First-principles data

Crystal & Case & Method & E_vac − E_VBM [eV] \\
\hline
strontium telluride (SrTe) & (001) surface slab, about 13 Å thick, with Ba for the outermost Sr & PW91 & 3.66 \\